Simulation summary

## monoclinic HfO₂(1̄11), hydroxylated with 2.3 nm⁻² terminal OH, 2.3 nm⁻² bridging OH and 2.3 nm⁻² H₂O, reaction O-H* + MgCp2 → O-Mg(C5H5)* + CpH (first ligand exchange), 1.31 nm² surface cell
r2SCAN+rVV10 results
net Bader charge of the reacting H atom at the saddle point: 0.47 e
net Bader charge of the reacting Mg atom at the saddle point: 1.73 e